Computed values

## gallium mononitride, lithium–scandium complex (Li_Ga–Sc_Ga), charge 0, spin 1, about Cs symmetry, nucleus: Ga with 4 N at 1.93 to 1.96 Å, 1.96 Å from the atom with the most spin, mean of 2 alike
DD-PBE0 on HSE06 geometries results
remark: the isotropic part lacks core polarization
isotropic ⁶⁹Ga hyperfine coupling a: -46.7 MHz
axial ⁶⁹Ga hyperfine coupling b (A∥ = a + 2b): 1.39 MHz

## β-Ga2O3 (C2/m), Be on Ga's site next to S on O's site, charge 0, spin 1/2, on the Ga site with 4 O at a mean 1.84 Å and the O site with 3 Ga at a mean 1.91 Å, about Cs symmetry, nucleus: Ga with 5 O at 1.93 to 2.11 Å and 1 S at 2.32 Å, 2.32 Å from the atom with the most spin, mean of 2 alike
hybrid DFT (HSE06) results
remark: this charge is never the stable one; the isotropic part lacks core polarization
isotropic ⁶⁹Ga hyperfine coupling a: -50.9 MHz
axial ⁶⁹Ga hyperfine coupling b (A∥ = a + 2b): -0.82 MHz